Computed values

SiHF adsorbed on Co/Si-terminated CoSi2(110)
functional: r²SCAN+rVV10//rev-vdW-DF2
remark: the same calculation in rev-vdW-DF2 missed its lab check
formation energy referenced to gas-phase HF, SiH$_{4}$ and H$_{2}$: -1.99 eV

As1 Ga1 (F-43m, #216), copper on the gallium sublattice at the Ga core of a vacancy-type Frank partial, b = 1/3⟨111⟩, line direction ⟨110⟩, stacking fault on (111), lowest-energy core structure found, one defect per 16.0 Å of dislocation line
functional: DFT-r2SCAN
shortest interatomic distance to Cu at the core in charge state 0: 2.34 angstrom
net atomic charge of Cu at the dislocation core from Löwdin population analysis, charge state 0: 0.75 e
lowest-energy site to core center distance (q = 0): 0.4 angstrom
excess Voronoi volume of its most stable site in the clean dislocation core, for charge state 0: 9.4 %

theta-Al$_{2}$O$_{3}$, missing aluminum atom ($\mathrm{v_{Al}}$), Al site, CN = 4 (O), d$_{avg}$ = 1.77 Å, M = 3 μB (q = 0), 2 μB (q = -1)
functional: r²SCAN + one-dimensional multiphonon theory with HSE06 coupling
remark: the spin is unsure; from an extrapolated curve; near or past the s-wave limit, so it only shows fast capture; such values missed their lab check badly, and real capture can be far faster
direct multiphonon hole capture cross-section at room temperature, charge state -1: 7.1e-14 cm²

bilayer of GaSe-type GaInSe2 (Se-Ga-In-Se from the bottom) sliding from AbbA BccB to AbbA CaaC stacking, stacking written from the bottom layer up, anion sites capitalized
functional: rev-vdW-DF2
remark: not checked against measurements
in-plane lattice parameter a constrained to the monolayer value: 3.904 angstrom
change in the electrostatic potential step (top vacuum minus bottom vacuum): 35.3 mV
switchable 2D sheet polarization (half the size of the change in dipole per area normal to the plane): 0.156 pC/m

the gas-phase ligand exchange WOF4 + AlI3 → WOF3I + AlFI2
functional: collision-limit rate theory on PBE0-D3(BJ)//ωB97X-D3(BJ)
remark: not checked against measurements; no saddle was found, and the real rate may be far lower
log10 of an upper bound on the high-pressure-limit rate coefficient in cm³ molecule⁻¹ s⁻¹ at 100 °C: -10.0
log10 of an upper bound on the high-pressure-limit rate coefficient in cm³ molecule⁻¹ s⁻¹ at 200 °C: -9.8
log10 of an upper bound on the high-pressure-limit rate coefficient in cm³ molecule⁻¹ s⁻¹ at 300 °C: -9.8
log10 of an upper bound on the high-pressure-limit rate coefficient in cm³ molecule⁻¹ s⁻¹ at 400 °C: -9.7

SiHI$_{2}$ at Si-terminated MoSi$_{2}$(112) (tetragonal polymorph) precovered by 1.8 C$_{6}$H$_{6}$ per nm², supercell area of 1.65 nm²
functional: RPBE//rev-vdW-DF2
remark: the same calculation in rev-vdW-DF2 missed its lab check on clean surfaces; an adsorbed state may be short-lived; the clean surface's cell may differ in width
coverage-induced change in adsorption energy from the clean surface (positive if weaker): 0.47 eV

Ir(111) slab with a p(2×2) array of O adatoms in threefold fcc positions (¼ monolayer), S atom (in OS; bonded to O, and to O and Ir of the surface) of reacted SOCl2 (split into ClOS (on Ir and O) and Cl (on Ir)), 0.98 nm⁻² coverage
functional: RPBE ΔSCF on r²SCAN+rVV10 geometries
remark: other products may be lower
S 2p3/2 core-level binding energy (CLBE, Fermi-level reference, aligned to one measured peak): 165.26 eV

unmodified GaN (10-10) surface, ordered monolayer of the carboxylic acid C11H5F17O2 (R-COOH → RCOO* + H*, R = 1H,1H,2H,2H-perfluorodecyl, H* on a surface anion), areal density 2.03 nm⁻², 1-molecule supercell
functional: optB88-vdW on rev-vdW-DF2 geometries
remark: not checked against measurements
average reaction energy per adsorbate (uncoated surface and gas as reference, negative = favourable): -4.66 eV

bare β-Ga2O3(010), Al atom (in CH3AlCl; bonded to C and Cl, and to 2 O of the surface) of reacted AlMe2Cl (split into CH3AlCl (on Ga and O) and CH3 (on Ga)), coverage 0.73 per nm²
functional: HSE06 ΔSCF on r²SCAN+rVV10 geometries
remark: its lab check passed, but had no case like this; the surface is metastable, as it has a lower form; its calibration, in a metal, may not carry over; other products may be lower
Al 2p3/2 BE (vs. E$_{vac}$ of the adsorbate-free surface, one-point calibration to experiment): 80.01 eV

isolated Zn adatom on Cl-terminated Si(100)-(2×1) (one Cl per dimer atom)
functional: r²SCAN+rVV10
remark: this method missed its lab check on metal adatoms
energy change on adsorbing an isolated atom on the surface (negative if bound): -0.427 eV

Al1 Sc1 (Pm-3m, #221), Zr dissolved, chemical-potential range limited by precipitation of the pure elements or by vacancies forming spontaneously, without other compounds as competing phases
functional: optB86b-vdW on r²SCAN geometries
remark: the same calculation in r2SCAN missed its lab check; this route is in doubt
equilibrium activation energy for diffusion by the Sc vacancy mechanism, relative to its most stable site (Sc-rich limit): 3.20 eV
Q (V_Sc mechanism, equilibrium, Al-rich, from the most stable site): 1.69 eV

amorphous phase of In-Ga-Zn-O with 1:3:2 cation stoichiometry, Ga atom (bonded to 5 O; 3.63 Å from the defect) at an O vacancy with one H 2.1 Å away (charge -1; as H on metal; the missing O was bonded to 1 In, 1 Ga and 1 Zn; the metals nearest to the vacant site are Zn at 1.5 Å, Ga at 1.6 Å, In at 2.4 Å, Ga at 3.1 Å and Zn at 3.3 Å)
functional: DFT-r2SCAN
remark: not checked against measurements; a learned potential made the glass; the structure isn't a minimum in HSE06; metals trap two of the electrons, and in HSE06 such forms are almost never as stable as charge +1; without the cell's charged background, about 0.2 eV higher per unit of positive charge; with the core hole its sign may differ
initial-state Ga 1s core-level binding energy shift relative to the Ga average in the defect-free film: 0.00 eV
defect-induced initial-state shift in the Ga 1s binding energy of the same atom: 0.04 eV

In1 P1, gallium substitutional on phosphorus ($\mathrm{Ga_{P}}$), charge -1, spin 1/2, about C1 symmetry, nucleus: In with 3 P at 2.55 to 2.58 Å and 1 Ga at 2.68 Å, 2.68 Å from the atom with the most spin
functional: r²SCAN on HSE06 geometries
atomic spin population (Voronoi partitioning): 0.192 electrons

a-In-Zn-O (cation ratio In:Zn = 5:1), Zn atom (bonded to 4 O; 3.67 Å from the defect) at an O vacancy holding one H (charge -1; as H on metal; the missing O was bonded to 4 In; nearest metals In at 1.7 Å, In at 2.4 Å, In at 2.4 Å, In at 2.8 Å and Zn at 3.4 Å)
functional: DFT-r2SCAN
remark: not checked against measurements; a learned potential made the glass; metals trap two of the electrons, and in HSE06 such forms are almost never as stable as charge +1; without the cell's charged background, about 0.2 eV higher per unit of positive charge; with the core hole its sign may differ
initial-state Zn 1s core-level binding energy shift relative to the Zn average in the defect-free film: -0.06 eV
defect-induced initial-state shift in the Zn 1s binding energy of the same atom: -0.13 eV

(110) CoF$_{2}$, reaction Co* + 2 F* + SiCl4(g) → Co vacancy + CoFCl(g) + SiFCl3(g) at a top Co atom (originally bonded to 5 F), 1.25 nm² supercell
functional: RPBE//r²SCAN+rVV10
remark: r2SCAN+rVV10 missed its lab check on which materials etch; its electronic state is in doubt
overall reaction energy per removed atom: 1.02 eV

(101) surface of α-cristobalite SiO$_{2}$ at a coverage of 4.9 NH$_{2}$ nm⁻², reaction N-H* + GaMe3 → N-GaMe2* + CH4 (first ligand exchange), cell area 1.63 nm²
functional: transition-state theory on HSE06-D3(BJ)//r²SCAN+rVV10 with a ωB97M-V cluster correction
remark: r2SCAN+rVV10 missed its lab check on barriers; the surface is metastable, as it has a lower form
decadic logarithm of the rate of passage over the barrier (s⁻¹ per empty site) starting from gas at 1 Torr and 200 °C: -4.3
decadic logarithm of the rate of passage over the barrier (s⁻¹ per empty site) starting from gas at 1 Torr and 300 °C: -3.5
decadic logarithm of the rate of passage over the barrier (s⁻¹ per empty site) starting from gas at 1 Torr and 400 °C: -2.9
decadic logarithm of the unimolecular rate constant (s⁻¹) for reaction of the adsorbed complex at 100 °C: -7.4
decadic logarithm of the unimolecular rate constant (s⁻¹) for reaction of the adsorbed complex at 200 °C: -3.2
decadic logarithm of the unimolecular rate constant (s⁻¹) for reaction of the adsorbed complex at 300 °C: -0.4